formula & space group & system & functional & remark & result \\
\hline
zinc-blende GeSi & - & potassium atom occupying a germanium lattice site & r²SCAN & - & potassium Bader net charge at a total defect charge of -1 0.66 e \\
InAs & - & potassium atom occupying an indium lattice site & r²SCAN+rVV10 & - & potassium Bader net charge at a total defect charge of 0 0.75 e \\
rutile TiO2 & P42/mnm & interstitial K & r²SCAN & - & potassium Bader net charge at a total defect charge of +1 0.78 e \\
α-Si3N4 & - & potassium atom occupying a silicon lattice site, Wyckoff position 6c, coordinated by 4 N at an average distance of 1.74 Å & r²SCAN & - & potassium Bader net charge at a total defect charge of 0 0.77 e; potassium Bader net charge at a total defect charge of -1 0.76 e; potassium Bader net charge at a total defect charge of -2 0.76 e; potassium Bader net charge at a total defect charge of -3 0.75 e \\
t-ZrO2 & - & interstitial potassium & r²SCAN & this charge state isn't settled & potassium Bader net charge at a total defect charge of -1 0.55 e \\
2H-WS2 & P63/mmc & K on W's site & r²SCAN+rVV10 & - & potassium Bader net charge at a total defect charge of 0 0.64 e; potassium Bader net charge at a total defect charge of -2 0.62 e \\
monoclinic HfO2 & P21/c & K on Hf's site & r²SCAN & this charge state isn't settled & potassium Bader net charge at a total defect charge of +1 0.82 e; potassium Bader net charge at a total defect charge of -1 0.79 e; potassium Bader net charge at a total defect charge of -3 0.78 e \\
AlN & - & interstitial potassium & r²SCAN & this charge state isn't settled; may be far off, from a poor partition & potassium Bader net charge at a total defect charge of +1 0.59 e; potassium Bader net charge at a total defect charge of -1 0.57 e \\
K adatom on a freestanding 2H-MoTe2 monolayer & - & - & HSE & such sites, shapes and spins missed their lab check & Bader (QTAIM) charge of the K atom, q = 0 0.87 e; shortest K–Te bond length, charge state -1 3.35 Å; z(K) − z(outer atomic plane), charge state q = -1 2.60 Å; Bader (QTAIM) charge of the K atom, q = -1 0.85 e \\